{"formula": "BaSiTe3", "sg": "P-1", "xc": "r2SCAN+D4", "formation energy [eV per atom]": -0.88}
{"formula": "hexagonal ScAlCO", "sg": "P63mc, No. 186", "xc": "MACE-MPA-0 (machine-learned potential)", "formation energy [eV per atom]": -1.81}
{"formula": "rhombohedral RbAg2RhF6", "sg": "R-3, No. 148", "xc": "LDA", "remark": "doubtful: it includes the strain energy of another functional's geometry", "formation energy [eV per atom]": -1.63}
{"formula": "monoclinic GaAl3P3As", "sg": "Pm, No. 6", "xc": "optB88-vdW", "formation energy [eV per atom]": -0.62}
{"formula": "SnSiO4", "sg": "P2221", "xc": "HSE06", "formation energy [eV per atom]": -2.10}
{"formula": "triclinic HfZr3Sb2", "sg": "P1, No. 1", "xc": "HSE06", "formation energy [eV per atom]": -0.72}
{"formula": "trigonal LiFeF6", "sg": "P312, No. 149", "xc": "GAM", "formation energy [eV per atom]": -1.97}
{"formula": "In3GaSe4", "sg": "Cmcm", "xc": "PBEsol", "formation energy [eV per atom]": -0.44}
{"formula": "cubic LiYAuAl", "sg": "F-43m, No. 216", "xc": "HSE06", "remark": "doubtful: it includes the strain energy of another functional's geometry", "formation energy [eV per atom]": -0.68}
{"formula": "trigonal Cu3Y3SeS5", "sg": "P31m, No. 157", "xc": "PET-OMat-S (machine-learned potential)", "formation energy [eV per atom]": -1.12}
{"formula": "rhombohedral Ba3Ga4O9", "sg": "R-3m, No. 166", "xc": "MACE-MPA-0 (machine-learned potential)", "formation energy [eV per atom]": -2.23}
{"formula": "tetragonal SrScIn", "sg": "P4/nmm, No. 129", "xc": "HSE06", "remark": "doubtful: it includes the strain energy of another functional's geometry", "formation energy [eV per atom]": -0.40}
{"formula": "orthorhombic AuC2N3", "sg": "Cmcm, No. 63", "xc": "rev-vdW-DF2", "formation energy [eV per atom]": 0.38}
{"formula": "tetragonal CdHg4SSe4", "sg": "I-4m2, No. 119", "xc": "PET-OMAD-S (machine-learned potential)", "formation energy [eV per atom]": -0.27}
{"formula": "orthorhombic V2Ni3Pd", "sg": "Pmm2, No. 25", "xc": "SevenNet-0 (machine-learned potential)", "formation energy [eV per atom]": -0.23}
{"formula": "monoclinic SrH4O2BrCl", "sg": "Cm, No. 8", "xc": "PBEsol", "formation energy [eV per atom]": -1.54}